Calculated properties

| Crystal | Case | Theory | Remark | Result |
|---|---|---|---|---|
| hydroxylated HfO2 (monoclinic) (-111), 2.3 terminal + 2.3 bridging OH/nm^2 | reaction O-H* + HfCp(NMe2)3 → O-Hf(C5H5)(NMe2)2* + HNMe2 (first ligand exchange), 1.31 nm² simulation cell | r²SCAN+rVV10 | this method missed its lab check on barriers; a barrierless path may exist; a higher saddle may lie on the way; a lower path may exist; includes a rearrangement after desorption | Ea,overall incl. desorption (largest energy increase from any state to a later one) 0.03 eV |
| reaction Ru(Me-amd)2* → Ru(Me-amd)* + Me-amd* on Ru(10-15) | Me-amd: N,N'-dimethylacetamidinate | harmonic transition-state theory on r²SCAN+rVV10//rev-vdW-DF2 | the same calculation in rev-vdW-DF2 missed its lab check on barriers; the barrier may be too low, as DFT didn't follow the whole path; the barrier may be far too high, as the path may not begin at the reactant's lowest pose | lg(k_fwd/s⁻¹) at 200 °C 10.0; lg(k_fwd/s⁻¹) at 300 °C 10.5; lg(k_fwd/s⁻¹) at 400 °C 10.9 |
| pristine (0001) facet of α-phase Al2O3 | C atom (bonded to 3 H and C; C-C 1.48 Å) of intact adsorbed acetylacetone (enol), adsorbate coverage of 0.73 per nm² | HSE06 ΔSCF on r²SCAN+rVV10 geometries | not checked against measurements; at best metastable, as a reacted form is lower | C 1s CLS (zero at C attached to 3 H and C in gas-phase acacH, with a heavy-atom bond length of 1.50 Å) -0.20 eV |
| α-cristobalite SiO2 (101) with silanol number αOH = 4.9 nm⁻² (single silanols) | surface O atom (bonded to H and Si, and to Al of the adsorbate; level with the adsorbate-free surface's top heavy atom) beside the adsorbed product of the step O-AlMe(OiPr)* + H → O-Al(OiPr)* + CH4 (earlier: AlMe2(OiPr) monomer binds at O-H and loses Me as CH4), adsorbate coverage of 0.61 per nm² | r²SCAN+rVV10 | the product may have lower forms | O–H bond length 0.97 Å; O–Si bond length 1.69 Å; O(surface)-Al(adsorbate) bond distance 2.00 Å |
| subsurface interstitial B under the ferromagnetic Co(0001) surface | 2.1 B/nm², most stable site at a depth of 2.15–4.3 Å | rev-vdW-DF2 | this method missed its lab check on pure metals | B absorption energy E_abs referenced to gas-phase BH3 − 3/2 H2 (negative values are exothermic) -0.36 eV; energy with respect to surface-adsorbed B 0.08 eV |
| bond scission in adsorbed HCN yielding CH* + N* on the Ni/Si termination of NiSi(010) (Miller indices for b < a < c) | - | rev-vdW-DF2 | this method missed its lab check | Ea from the adsorbed reactant 1.07 eV; ETS − E(gas-phase reactant) -0.70 eV |
| CHCH2CH2C/Ir(211) | - | rev-vdW-DF2 | - | closest C(ads)–Ir(surf) contact 2.02 Å; longest C-C bond length in the adsorbate 1.55 Å; maximum C-H bond length within the adsorbate 1.11 Å |
| reaction Al(dmap)Cl2* → Al(dmap)Cl* + Cl* on Al/Ni-terminated NiAl(110) | dmap: 1-dimethylamino-2-propoxide | RPBE//rev-vdW-DF2 | this method puts whole depositions too far uphill; an adsorbate has partly split | ΔE_rxn (species adsorbed separately) 0.19 eV |
| OSG (SiCOH) with two methyl groups per three Si atoms (modeled as Si27C18O45H54) | reaction Si-O + HCl → Si-Cl + H-O of one molecule with one Si-O bond, a single typical 1.62 Å bond between the attacked Si (bound to 4 O) and the leaving O (bound to 2 Si, bond angle 145°) | PBE0-D3(BJ) on r²SCAN+rVV10 geometries | not checked against measurements; the glass is a bond-switching model | insertion energy of the intact molecule from the gas phase to a site beside the bond in the empty glass -0.37 eV |
| Si0.5Ge0.5(100)-2×1 capped with one Cl per dimer atom | etch step (*Si)SiCl3 → *SiCl + SiCl2(g) (SiCl2 leaving; once the site has reacted with 2 Cl2), in-plane supercell area: 1.22 nm2 | rev-vdW-DF2//r²SCAN+rVV10 | r2SCAN+rVV10 missed its lab check on barriers; includes the strain of a crowded layer; one random arrangement of the alloy | E_act 0.66 eV; backward barrier from the adsorbed product state 0.23 eV |
| free pair of neutral calcium and technetium atoms | lowest-lying state found, measured from the free-atom dissociation limit | scalar-relativistic ωB97M-V | not checked against measurements | interaction energy ΔE_int at 0.25 Å 9058.7 eV; interaction energy ΔE_int at 0.3 Å 6020.0 eV; interaction energy ΔE_int at 0.35 Å 4121.0 eV; interaction energy ΔE_int at 0.4 Å 2855.0 eV; interaction energy ΔE_int at 0.45 Å 2048.1 eV; interaction energy ΔE_int at 0.5 Å 1510.4 eV |
| amorphous ternary oxide containing indium and zinc in a mole ratio of 1 to 3 | O atom (bonded to 1 In and 3 Zn; to 1 In and 4 Zn without the defect; 3.80 Å from the defect) at interstitial H (charge -1; as H on metal; nearest metals Zn at 1.6 Å, Zn at 1.8 Å, In at 2.2 Å, Zn at 2.6 Å and Zn at 3.4 Å) | r²SCAN | not checked against measurements; a learned potential made the glass; usually not the lowest form at this charge; includes a lasting rearrangement of the glass; without the cell's charged background, about 0.2 eV higher per unit of positive charge; with the core hole its sign may differ | O 1s XPS binding energy shift (initial-state approximation) referenced to the mean of all O sites in the defect-free film 0.04 eV; O 1s BE shift (initial state only, same atom, defective minus pristine) 0.08 eV |
| AlN(0001) surface with 75% of the surface Al sites terminated by NH2 and 25% by NH3 | band of the torsion of NH2 bonded to Al (mixed with the wag of NH2 bonded to Al; the higher in wavenumber of 2 such; one mode per cell), slab model with a cell area of 1.0 nm² | r²SCAN+rVV10 | not checked against measurements; the slab has an unscreened polarization field | IR intensity per cell with the field normal to the surface 0.0 km/mol |
| low-density a-InGaZnO4 model with ρ = 4.75 g·cm⁻³ | In atom (neighbours O at 2.08, 2.20, 2.25 and 2.30 Å; nearest metal Ga at 2.91 Å; 2.83 Å from the defect) with the most spin in its sphere at an O vacancy holding one H (charge 0; as H on metal; the missing O was bonded to 1 In, 1 Ga and 1 Zn; nearest metals Zn at 1.7 Å, Ga at 1.9 Å, In at 2.8 Å, Ga at 3.2 Å and Zn at 3.7 Å) | r²SCAN | not checked against measurements; a learned potential made the glass; it may ionize in a larger cell; this method's Ga and In couplings were 30 to 70% too small in two measured radicals; the isotropic part lacks core polarization; this form is never the stable one in HSE06 | ¹¹⁵In Fermi contact hyperfine coupling 4287 MHz; ¹¹⁵In A-tensor principal value (smallest by absolute value) 4222 MHz; ¹¹⁵In hyperfine interaction along the principal axis of second-strongest coupling 4229 MHz; largest-magnitude principal value of the ¹¹⁵In hyperfine tensor 4412 MHz |
| vapor-phase Sn(SiH3)4 splitting into neutral Sn(SiH3)3 and SiH3 fragments | - | B2GP-PLYP-D3(BJ)//ωB97X-D3(BJ) | not checked against measurements | ΔE_diss(0 K) 2.75 eV |
| bare Rh(111) slab | C atom (bonded to 3 H and O) of intact adsorbed SiMe3(OMe), adsorbate coverage of 1.01 per nm² | r²SCAN on r²SCAN+rVV10 geometries | - | Q_Bader of C (ground state) 0.44 e; Bader charge on core-ionised C, counting the hole's positive charge -0.63 e; Bader electrons gained by the adsorbate upon core-hole creation (overestimates the charge transfer) 0.39 |